1. the reaction RhCl3* → RhCl2* + Cl* on Al/Rh-terminated RhAl(110) precovered with 7.9 CH3 per nm², 1.01 nm² cell: harmonic transition-state theory on RPBE//rev-vdW-DF2 (remark: an adsorbed state may be short-lived; may be too fast, as any rise to the separated fragments isn't counted; the reactant is unbound in this method, so this means little) log10(k<sub>f</sub>/s⁻¹) at 200 °C 10.0, log10(k<sub>f</sub>/s⁻¹) at 300 °C 10.5, log10(k<sub>f</sub>/s⁻¹) at 400 °C 10.8
2. O interstitial in amorphous In-Ga-Zn-O (In:Ga:Zn = 3:2:1), at a site where it rests at charge 0 as a peroxide ion, with O bonded to Ga at 1.89 Å, Ga at 2.06 Å, and O bonded to Ga at 2.08 Å, In at 2.15 Å, In at 2.34 Å, Fermi level at the conduction band minimum, against ½O2: DFT (r2SCAN) (remark: a learned potential made the glass; not checked against measurements, and a related check on crystals missed; a single hole may be bound too weakly; one site in one model) energy of formation for charge state -1 0.15 eV